compound & case & theory & remark & energy of the initial state relative to the neutral dangling bond alone and H2S in the gas [eV] & energy of the final state relative to the neutral dangling bond alone and H2S in the gas [eV] \\
\hline
Si DB (back bonds: 2 Ge, 1 O) near the HfO₂/SiO₂/Si₀.₇₅Ge₀.₂₅(001) interface (Si₀.₇₅Ge₀.₂₅ pseudomorphic to Si) & 0.4 Å into the Si0.75Ge0.25 from interface 4, the lower (001) face of Si0.75Ge0.25 against SiO2, total charge 0, reaction: among the atoms of Si• + H2S, a step that breaks Hf-S and forms Si-S and Hf-H & r2SCAN+rVV10 & one path at one site in one model; not checked against measurements & -0.96 & -0.51 \\